crystal  symmetry  functional  mixing energy relative to Mg2Hg2ZnS5 and Mg2Cd2ZnS5 in the Cm structure [meV per atom]
monoclinic ordered Mg0.4Cd0.2Hg0.2Zn0.2S  Cm, monoclinic  PBE0+SOC  0.204